DFT results

(0001)-oriented Tl6TeO6 surface [R-3], 7.5 Å slab | DFT (PBE) | mean NN distance: 2.174 Å | slab thickness between the outermost nuclei: 4.647 Å | minimum interatomic distance: 1.952 Å
(11-20)-oriented SnHfGe2 surface [R3m], 17.4 Å slab | DFT (PBE) (remark: doubtful: the cells may differ in a second way, such as a distortion that only some of them made, so their differences needn't come from the stated change) | mean NN distance: 2.701 Å | slab thickness between the outermost nuclei: 11.87 Å | minimum interatomic distance: 2.485 Å
(11-20)-oriented In2GaP3 surface [P3m1], 8.1 Å slab | DFT (PBEsol) | mean NN distance: 2.427 Å | slab thickness between the outermost nuclei: 6.795 Å | minimum interatomic distance: 2.320 Å
(10-10)-oriented L11 NiCu surface, 4.3 Å slab | DFT (PBEsol) | mean NN distance: 2.369 Å | slab thickness between the outermost nuclei: 3.364 Å | minimum interatomic distance: 2.338 Å
alpha-GeSe, nanosheet, 1-layer slab | rev-vdW-DF2 | mean NN distance: 2.542 Å | z_max − z_min of the atomic positions: 2.589 Å | a-axis length: 3.958 Å | cell parameter along the b axis: 4.241 Å
Zn2SO [P4/mmm], (110) surface, 9.5 Å film | DFT (PBEsol) | mean NN distance: 2.177 Å | slab thickness between the outermost nuclei: 7.851 Å | minimum interatomic distance: 1.992 Å
(010)-oriented GeSi2N4 surface [P2_1/m], 4.5 Å slab | DFT (PBEsol) | mean NN distance: 1.700 Å | slab thickness between the outermost nuclei: 3.666 Å | minimum interatomic distance: 1.616 Å
(110)-oriented ordered Zn0.5Cd0.5Te surface [I-42d], 4.5 Å slab | DFT (PBEsol) | mean NN distance: 2.616 Å | slab thickness between the outermost nuclei: 2.958 Å | minimum interatomic distance: 2.562 Å
In4AlN5 [C2/m], (110) surface, 6.1 Å film | DFT (PBEsol) | mean NN distance: 2.066 Å | slab thickness between the outermost nuclei: 5.279 Å | minimum interatomic distance: 1.889 Å
(100)-oriented IrO2 surface [P4_2/mnm], 13.5 Å slab | DFT (PBEsol) | mean NN distance: 1.952 Å | slab thickness between the outermost nuclei: 13.12 Å | minimum interatomic distance: 1.942 Å
RbNiFeAs2 [I-4m2], (100) surface, 3.8 Å film | DFT (PBE) (remark: doubtful) | mean NN distance: 2.537 Å | slab thickness between the outermost nuclei: 3.063 Å | minimum interatomic distance: 2.240 Å
(001)-oriented tetragonal scheelite BiVO4 surface, 8.7 Å slab | DFT (PBEsol) | mean NN distance: 1.827 Å | slab thickness between the outermost nuclei: 7.494 Å | minimum interatomic distance: 1.677 Å
(100)-oriented TiNbGeSi3 surface [C2], 6.3 Å slab | DFT (r2SCAN) | mean NN distance: 2.559 Å | slab thickness between the outermost nuclei: 4.448 Å | minimum interatomic distance: 2.518 Å
(110)-oriented Li3As surface [Fm-3m], 6.5 Å slab | DFT (PBE) | mean NN distance: 2.541 Å | slab thickness between the outermost nuclei: 4.588 Å | minimum interatomic distance: 2.484 Å
(100)-oriented RuPtO4 surface [Cmmm], 12.9 Å slab | DFT (PBE) | mean NN distance: 1.965 Å | slab thickness between the outermost nuclei: 12.22 Å | minimum interatomic distance: 1.875 Å
(111)-oriented CaF2-type NiSi2 surface, 9.3 Å slab | DFT (PBEsol) | mean NN distance: 2.306 Å | slab thickness between the outermost nuclei: 7.515 Å | minimum interatomic distance: 2.295 Å